Simulation summary

SrRh2B2(111) surface [No. 70], slab: large
functional: RPBE
Ead of H using RPBE: -0.61 eV
Ead of N using RPBE: -1.10 eV
ΔE_H* − ΔE_N* (RPBE): 0.49 eV

Ta2CSe [R-3m]
functional: DFT (r2SCAN)
volume per atom: 16.1 Å3/atom

SrCaOBrCl [C2/m]
functional: DFT (r2SCAN)
calculated E_gap: 4.44 eV

Ni2RuPt4Ag2 [P-3m1]
functional: DFT (r2SCAN)
ρ: 15.33 g/cm^3
decomposition energy ΔEd (compound minus competing phases): 72 meV atom⁻¹
cohesive energy: 4.92 eV per atom
electronic density of states at the Fermi level N(EF): 0.80 per eV per atom

KBa3Hf2TaO10 [P4/mmm]
functional: DFT (r2SCAN)
weighted surface energy γ̄ (Wulff shape): 0.65 J m-2
area fraction of the dominant facet family in the Wulff shape: 62 %
flatness of the minimum-surface-energy crystal shape: 3.04
elongation of the Wulff shape: 1
nanoparticle formation energy (size 5 nm): -3.254 eV per atom

Rb7Ce4GdS12(001) surface [No. 10]
functional: r2SCAN+rVV10
E_surf: 0.55 J m-2

Mn2Co2CuSb2 [No. 115]
functional: DFT (r2SCAN)
ρ: 8.10 g/cm^3
decomposition energy ΔEd (compound minus competing phases): 79 meV atom⁻¹
cohesive energy: 3.64 eV per atom
electronic density of states at the Fermi level N(EF): 0.36 per eV per atom

La3MnSi5 [No. 190]
functional: DFT (r2SCAN)
largest local moment: 3.26 Bohr magnetons
volume magnetization μ0M: 0.00 T
absolute DOS spin polarization at EF: 0.00 %
ferromagnetic stabilization energy relative to the lowest competing magnetic order: -18 meV per magnetic atom

Ag3BiF6 [No. 14]
functional: r2SCAN+rVV10
electron density-of-states effective mass: 3.55 m0
valence-band DOS effective mass: 3.85 m0
closest approach in energy of the next band to the lowest conduction band in the vicinity of the CBM: 0.15 eV
electron effective mass in the lightest direction: 1.72 m0
electron effective mass in the heaviest direction: 3.69 m0
energy of the lowest opposite-spin conduction state above the conduction band minimum: 0.00 eV

Cs2GaAlTi2O8(100) surface [No. 4]
functional: DFT (r2SCAN)
ionization energy: 5.75 eV

CsMgBi [No. 129]
functional: HSE06 with spin-orbit coupling
calculated E_gap: 0.40 eV

Pd5ZnAl5 [P3m1], (11-20) surface
functional: DFT (r2SCAN)
workfunction: 4.77 eV

NiRhP6 [C2/m], (10-1) surface
functional: DFT (r2SCAN)
E_surf: 1.07 J m-2

Cu2TaS4 [I-42m]
functional: r2SCAN+D4
volume per atom: 21.7 Å3/atom

MgAlO(BO3) [No. 62]
functional: DFT (r2SCAN)
K0: 170 GPa

ScGaS3 [No. 158]
functional: r2SCAN+rVV10
total magnetic moment per atom: 0.00 μB per atom